CuPt in #99 by r2SCAN meta-GGA -> density of states within about 0.2 eV of the Fermi level 0.673 states/eV per atom
NiAs-type PtSn by DFT (PBEsol) -> density of states within about 0.2 eV of the Fermi level 0.368 states/eV per atom, mean Fermi velocity 9.971 10⁵ m/s
ordered HgTe0.5S0.5 in #166 by DFT (PBE) -> density of states within about 0.2 eV of the Fermi level 0.525 states/eV per atom, mean Fermi velocity 5.624 10⁵ m/s
Al3IrRu4Ti2 in #99, -2.4% biaxial strain in the (001) plane by DFT (PBE) (remark: doubtful: the k-mesh, or the interpolation on it, may be too coarse) -> density of states within about 0.2 eV of the Fermi level 0.434 states/eV per atom